First-principles data

PdTe2 (Pa-3), neutral Pd vacancy, 24-atom cell by HSEsol → calculated energy gap between occupied and unoccupied states 0.052 eV
GeSb2Se4 (R3m), freestanding sheet, 2 layers by r2SCAN+rVV10 → energy of cleavage 0.37 J/m^2
Li2TaNbO6 (R3) by mBJ → calculated largest gap near EF 4.972 eV, calculated energy gap between occupied and unoccupied states 4.972 eV
iron (Fm-3m), (111) facet, 9.8 Å film by r²SCAN (remark: doubtful) → surface energy σ 2.99 J/m^2 [expt.: Fe (δ, Im-3m): mean surface energy = 1.91 J/m² (at melting point, in argon, zero creep)]
anti-K2NiF4-type Ca4As2O, (100) facet, 4.5 Å film by HSE → electron affinity χ 1.95 eV
zinc-blende gallium antimonide (F-43m), (110) facet, 17.6 Å film by GGA-PBE → surface energy σ 0.45 J/m^2
WSSe (Pm), neutral vacant Se site (Va_Se) (site 2 of 4), 24-atom cell by r2SCAN+D3(BJ) → average outward displacement of the defect's nearest neighbors -0.060 Å, maximum atomic displacement in the host lattice 0.076 Å
rhombohedral bismuth ferrite, neutral vacant Bi site (Va_Bi), 40-atom cell by HSE → calculated largest gap near EF 1.186 eV, calculated energy gap between occupied and unoccupied states 0.068 eV, net spin magnetic moment per cell 1 Bohr magnetons, maximum local spin moment 3.928 Bohr magnetons
PbSnSeTe (R3m), (11-20) facet, 8.9 Å film by DFT-LDA → electron affinity χ 3.98 eV
CaPbB4C4 (I422) by r²SCAN → calculated bandgap energy 0.49 eV
CoAg2Cu (P4mm) by EAM (force field) → lowest zone-center optical phonon frequency (negative if imaginary) 90.84 cm-1
Na2Be2O3 (P21/c) by r²SCAN → heat of formation -2.32 eV atom⁻¹
In3NPAs (Cm) by GGA-PBE → Debye temperature (elastic) 279.4 K
InGa3Se3S (P3m1), neutral vacant Se site (Va_Se) (site 1 of 3), 32-atom cell, from the pure elements by PBE+D3 (remark: doubtful: it includes the strain energy of another functional's geometry) → formation energy 3.00 eV
ordered HfTe1.75S0.25, freestanding sheet by revPBE (remark: doubtful: it includes the strain energy of another functional's geometry) → mixing energy relative to isostructural HfS2 and HfTe2 sheets 3.816 meV atom⁻¹
In2SbBi, freestanding sheet by DFT-LDA → WF 4.81 eV